Computed values

| formula | space group | case | functional | d_min(Ca–Sb), q = 0 [Å] | displacement of Ca from the lattice site in charge state 0 [Å] |
|---|---|---|---|---|---|
| GaAlSb2 | P-4m2 | Ca on Ga's site, an ordered alloy | DD-RSH-CAM | 2.96 | 0.47 |